Computed values

When TiSi$_3$C$_4$ (Cm, no. 8) is calculated with r2SCAN, the theoretical density is 3.395 g/cc, the mean nearest-neighbor separation is 1.900 Å, the lattice parameter along the a axis is 10.49 Å, the lattice parameter b is 3.129 Å, the cell parameter along the c axis is 5.453 Å and the β angle of the conventional unit cell is 100.1 degrees. We ran HSE06 on AuNiMg$_2$ (Fm$\bar{3}$m, no. 225) and found that its electronic density of states near the Fermi level (within about 0.2 eV) is 0.314 states/eV per atom and its ⟨v$_F$⟩ is 10.97 10⁵ m/s.